First-principles data

Within r²SCAN-D4/SMD//B3LYP-D4, the aqueous oxidation of the Si-C bond of Si(OH)3-CH2SiH3 (a cluster model of SiC or SiCO) by peracetic acid (3 addl. explicit H2O, 1 M etchant, alt. path (not lowest found), stepwise oxidation) (remark: this method missed its lab check) is found to have a Gibbs energy of activation at 25 °C taken as the largest increase from the reactants or any preceding minimum of 94.8 kJ mol⁻¹.

An O atom (bonded to 2 In and 2 Zn; 2.76 Å from the defect) at an O vacancy holding one H (charge -1; as H on metal; the missing O was bonded to 2 In and 2 Zn; nearest metals Zn at 1.5 Å, In at 2.1 Å, In at 2.2 Å, Zn at 2.4 Å and In at 3.4 Å) in amorphous In-Ga-Zn oxide (In:Ga:Zn = 2:1:1) was studied in DFT-r2SCAN (remark: such values missed their lab check; a learned potential made the glass; it may ionize in a larger cell; metals trap two of the electrons, and in HSE06 such forms are almost never as stable as charge +1), where its ¹⁷O quadrupolar coupling constant C_Q equals -2.00 MHz and its quadrupole asymmetry parameter η equals 0.80.

Within scalar-relativistic r²SCAN, a free pair of neutral hydrogen and ruthenium atoms (lowest-energy state found, classical scattering from the repulsive branch, Ru incident on H at rest, as a function of laboratory energy) (remark: not checked against measurements) is found to have a nuclear stopping cross section per target atom at a projectile energy of 10127 eV of 208 eV Å², a nuclear stopping cross section per target atom at a projectile energy of 30380 eV of 304 eV Å², a nuclear stopping cross section per target atom at a projectile energy of 101268 eV of 355 eV Å² and a nuclear stopping cross section per target atom at a projectile energy of 303804 eV of 337 eV Å².

CH₃CCH₂ on the mixed nickel/silicon-terminated NiSi (111) surface was studied in rev-vdW-DF2, where its smallest bond length between C of the adsorbate and Si of the surface equals 1.93 Å, its d_max(C-H) within the adsorbate equals 1.11 Å and its longest intra-adsorbate C-C bond length equals 1.55 Å.

The reaction GeH4(g) → GeH3* + H* (dissociative adsorption) at the two atoms of one dimer (bare Ge and bare Ge) on H-terminated Ge(001)-(2×1) except at the reaction site (surface cell area 2.56 nm²) was studied in r²SCAN+rVV10, where its change in activation energy on including ZPE, with the adsorbed state as the initial state equals -0.05 eV, its ZPE(TS) − ZPE(separated reactants) equals -0.03 eV, its ΔE_ZPE of adsorption, prior to reaction equals 0.02 eV and its zero-point vibrational contribution to the energy of reaction, with the separated reactants as the zero of energy and the product as the final state equals 0.03 eV.

Cu at the (101̄1)[12̄10] symmetric tilt boundary in hexagonal close-packed Ru (solute coverage 1.52 atoms/nm²) was studied in RPBE (remark: the same calculation in r2SCAN missed its lab check), where its E_seg at the most stable site (reference: most stable site in bulk Ru, negative = bound) equals -0.47 eV.

Within scalar-relativistic r²SCAN, a free pair of neutral fluorine and aluminum atoms (sign convention: + for a positive Al end, state: lowest found) is found to have an electric dipole moment at an internuclear distance of 0.1 Å of 1.94 D, an electric dipole moment at an internuclear distance of 0.125 Å of -0.78 D, an electric dipole moment at an internuclear distance of 0.15 Å of -1.24 D, an electric dipole moment at an internuclear distance of 0.2 Å of -1.42 D, an electric dipole moment at an internuclear distance of 0.25 Å of -1.58 D and an electric dipole moment at an internuclear distance of 0.3 Å of -2.58 D.

Within DFT-r2SCAN, AlN (space group P63mc) (wurtzite structure, in tension along [10-11], other stresses relaxed) is found to have a minimum Al–N distance at maximum stress among atoms that are neighbors in the unstrained crystal of 1.85 Å and a d_max(Al–N) at peak stress over pairs that are neighbors at zero strain of 2.23 Å.

A Hf atom (bonded to 4 F, and to 2 O of the surface) of intact adsorbed HfF4 on CH₃-terminated amorphous SiO₂ (4.1 Si-CH₃ nm⁻²) (surface coverage 0.69 nm⁻²) was studied in r²SCAN ΔSCF on r²SCAN+rVV10 geometries (remark: its lab check passed, but had no case like this; one small patch, and a learned potential made the glass; its calibration, in a metal, may not carry over; less sure for a transition metal in a compound), where its Hf 4f7/2 binding energy (referenced to the vacuum level of the adsorbate-free surface, calibrated to one measured line) equals 22.37 eV.

A Zn atom (bonded to 3 O; 2.84 Å from the defect) at interstitial H (charge +1; as a hydroxyl; nearest metals In at 2.6 Å, Ga at 2.7 Å, Zn at 2.7 Å, Zn at 2.8 Å and Ga at 3.0 Å) in InGaZnO₄ with an amorphous structure was studied in HSE06 on r²SCAN geometries (remark: such values missed their lab check; a learned potential made the glass), where its ⁶⁷Zn C_Q equals 56.3 MHz.

Within PBE0-D3(BJ)/SMD//B3LYP-D4, F⁻-induced Ge–Si bond scission in the SiGe model cluster GeH₂(OH)-SiH₃ in water (3 additional explicit H₂O, etchant at 1 mol L⁻¹, associative reaction path) (remark: this method missed its lab check; the change with temperature is unreliable; ωB97M-V's barriers for Ge and SiGe are far above those from measured etch rates) is found to have a log10(k_Eyring/s⁻¹) per bond at 80 °C with 1 mol/L etchant of -9.0.

gaseous W(OH)2 (name: dihydroxotungsten) was studied in ωB97M-V//ωB97X-D3(BJ) (remark: the singlet is spin-contaminated, so the true gap is probably about twice this; a ground state's spin is unsure), where its singlet–triplet electronic energy gap (E_S − E_T) equals 0.35 eV.

polar orthorhombic (Pca21) ZrO2 with Y on 3.12% of the cation sites and V on 3.12% of the cation sites (stress-free, one quasi-random Zr30YVO64 cell) was studied in r²SCAN+rVV10, where its ECN of Y equals 6.8, its average bond distance of Y to its bonded neighbors equals 2.261 Å, its ECN of Zr equals 6.6, its average bond distance of Zr to its bonded neighbors equals 2.141 Å, its ECN of V equals 4.8 and its average bond distance of V to its bonded neighbors equals 1.845 Å.

Within rev-vdW-DF2, atomic N adlayer on Si-terminated NbSi₂(101̄2) (1.53 nm² surface supercell) (remark: not checked against measurements) is found to have an average formation energy per adsorbate at a coverage of 0.7 nm⁻², relative to gas-phase N₂ of -1.24 eV.

Within ωB97M-V without VV10//ωB97X-D3(BJ), gaseous GaCl2(dmp) (name: dichloro(3-dimethylaminopropyl)gallium) is found to have a permanent dipole moment of 6.32 D.

A Zn atom (bonded to 5 O; to 4 O without the defect; 2.43 Å from the defect) at interstitial H (charge +1; as a hydroxyl; nearest metals Zn at 2.3 Å, Zn at 2.4 Å, Zn at 2.4 Å, Zn at 2.6 Å and Zn at 2.7 Å) in amorphous In-Ga-Zn oxide (In:Ga:Zn = 1:1:4) was studied in DFT-r2SCAN (remark: not checked against measurements; a learned potential made the glass; includes a lasting rearrangement of the glass; without the cell's charged background, about 0.2 eV higher per unit of positive charge; with the core hole its sign may differ), where its initial-state chemical shift of the Zn 1s binding energy from its mean in the defect-free film equals -0.23 eV and its initial-state Zn 1s core-level shift (CLS) from the same atom's binding energy in the pristine structure equals -0.02 eV.

Within CCSD(T)//ωB97X-D3(BJ), the gas-phase dissociative ionization e⁻ + WOCl2 → WCl2⁺ + O + 2 e⁻ (remark: not checked against measurements; some of this molecule's thresholds have a large triples correction; a ground state's spin is unsure) is found to have an E_th (thermochemical, 0 K) of 15.70 eV.

Within DD-PBE0 on HSE06 geometries, a vacancy of Hf in monoclinic HfO2 (space group P21/c) (charge -1, spin 1/2, about C1 symmetry, nucleus: Hf with 7 O at 2.05 to 2.24 Å, 5.77 Å from the atom with the most spin) (remark: the state is in doubt) is found to have an atomic spin population (Voronoi partitioning) of 0.000 electrons.

a free-standing (110) film of 8 cation layers cut from rutile (P42/mnm) TiO2 (bare) was studied in r²SCAN on r²SCAN+rVV10 geometries (remark: not checked against measurements), where its surface energy γ (mean of both faces) equals 0.64 J m-2 and its magnitude of the vacuum-level step across the film equals 0.00 eV.

Within LDA on rescaled PBEsol geometries, the [11̄1] step on the (110) surface of AlRu (space group Pm3̄m, #221) (unreconstructed, monatomic height) (remark: not checked against measurements; not resolved from the numerical error) is found to have an inverse-square step repulsion constant A (A/w² contribution to the step energy per length at separation w) of -12 meV Å.

A Cl atom (bonded to Ti of the surface) of the adsorbed product of the step MoCl5 → MoCl4* + Cl* on pristine TiN(100) (surface coverage 0.86 nm⁻²) was studied in r²SCAN+rVV10 (remark: the product may have lower forms), where its length of the Cl-Ti bond to the substrate equals 2.32 Å and its Δz above the uppermost heavy atom of the adsorbate-free surface equals 2.4 Å.

the gas-phase dissociation IrO2Br2⁻ → IrO2Br + Br⁻ was studied in ωB97M-V//ωB97X-D3(BJ) (remark: not checked against measurements; unsure, as CCSD(T) disagrees), where its dissociation energy D_0 equals 1.80 eV.

Within r²SCAN on r²SCAN+rVV10 geometries, an O atom (bonded to Ru) of intact adsorbed RuO4 on bare Rh(111) (coverage 1.01 per nm²) (remark: partly dissociated, with a bond stretched by over 18%; at best metastable, as a reacted form is lower) is found to have an O Bader charge (ground state) of -0.57 e, a Bader charge on core-ionised O, counting the hole's positive charge of -0.49 e and a change in adsorbate Bader electron population from the ground state to the core-hole state (overestimates electron transfer) of 0.97.

Within r²SCAN+rVV10, layered hexagonal Al₀.₆₇Sc₀.₃₃N with Ge donors on 6.25% of the cation sublattice and compensating metal-site vacancies on 2.08% of it, flat layers imposed (stress-free, Al₂₈Sc₁₆Ge₃N₄₈ SQS supercell, one configuration) is found to have an ECN of N of 4.4 and an average bond distance of N to its bonded neighbors of 2.006 Å.